Computed values

Task: estimate the DFT-r2SCAN result for the (1 1 1) face of BaSbO3 in Fm-3m, No. 225.
Answer: IP 3.96 eV

Q: What does Meep, on r2SCAN with the gap of HSE06 give for LiAgMgGeTe4 in I-4, No. 82?
A: The wire-grid PER at 248 nm is 50.5 dB and the pass-axis transmittance of the wire grid at 248 nm is 42 %.

Task: estimate the the Boltzmann equation for a metal (r2SCAN, scaled by Ziman's formula, with PBEsol's spin-orbit correction) result for ScHfTiB6 in P-6m2, No. 187 (spin-orbit: if heavy).
Answer: electron-phonon resistivity at 77 K in the Ziman approximation 0.30 μΩ·cm

Q: What does r2SCAN, without spin-orbit coupling, over all directions give for thortveitite-type magnesium pyroarsenate?
A: The effective mass of electrons is 0.43 m_e.

Task: estimate the DFT-r2SCAN result for HfGeI6 in R3.
Answer: ΔHf -0.80 eV/atom

Task: estimate the r2SCAN+rVV10 result for PtHfS4 in R-3m.
Answer: total magnetic moment per atom 0.00 μ_B/atom

Task: estimate the fully quasi-harmonic phonons in HSE06 (with r2SCAN's k-mesh correction) result for phosphorus oxynitride (PON) in I4_1/a, No. 88.
Answer: HSE06 fully quasi-harmonic mean linear CTE at 300 K 4.6 ×10⁻⁶ K⁻¹

Task: estimate the Boltzmann equation in r2SCAN result for ordered Mg0.5Cd0.5Sb in P2_12_12_1, No. 19 (temperature: 300).
Answer: lattice thermal conductivity (κxx + κyy + κzz)/3 at 300 K (r2SCAN, BTE) 1.86 W m-1 K-1, minimum over directions of the lattice thermal conductivity κl at 300 K from r2SCAN Boltzmann transport 1.69 W m-1 K-1, max/min LTC anisotropy at 300 K (DFT-r2SCAN + BTE) 1.20, mean phonon Γ/ω at 300 K (r2SCAN BTE) 2.60 % and relative coherence contribution to the lattice thermal conductivity at 300 K (BTE, r2SCAN) 5.00 %